DFT results

When PbFCl-type LaSF is calculated with LDA, the hole mass (harmonic mean over directions) is 0.602 m_e.

When the Sr-Zn-Sn compound SrZnSn2 in Cmcm is calculated with AM05, the density of states within about 0.2 eV of the Fermi level is 0.277 states/eV per atom.

We ran r2SCAN+SOC on ErZrBi in P4/nmm (at 1.5 GPa) (remark: doubtful) and found that its density of states within about 0.2 eV of the Fermi level is 1.425 states/eV per atom.

When TaW3S4Te4 in Pm is calculated with r2SCAN+D3(BJ), the volume is 22.2 Å³ per atom.

We ran GGA-PBEsol on CaCdOS in P63mc (+1% uniaxial strain along [0001]) and found that its hole mass (harmonic mean over directions) is 0.494 m_e, its energy relative to the unstrained cell is 0.443 meV/atom and its uniaxial stress, positive in tension is 0.793 GPa.

When the Au-Cu compound AuCu in Pm-3m (biaxially strained by +1.2% in the (001) plane) is calculated with LDA (VWN), the density of states within about 0.2 eV of the Fermi level is 0.307 states/eV per atom and the mean Fermi velocity is 10.67 10⁵ m/s.

We ran LDA on Cs2PdCdBr6 in I4/mmm and found that its reflectance at 589 nm is 23.69 %, its refractive index at 589 nm is 2.635, its extinction coefficient at 589 nm is 0.775, its refractive index at 193 nm is 2.022 and its extinction coefficient at 193 nm is 0.786.

When the Cr-Ru-Pt compound CrRu2Pt6 in C2/m is calculated with r²SCAN (remark: not the ground state; doubtful), the net magnetic moment is 0.05 μB per atom.